First-principles data

r2SCAN on HSE06 geometries predicts that Ga on Si's site next to Mg on Si's site in 4H-SiC in P63mc (4H polytype, charge 0, spin 3/2, on the hexagonal site of Si and the quasi-cubic site of Si, about Cs symmetry, nucleus: C with 2 Si at 1.82 Å, 1 Ga at 1.99 Å and 1 Mg at 2.08 Å, with the most spin) has a Voronoi spin population of the atom of 0.538 electrons.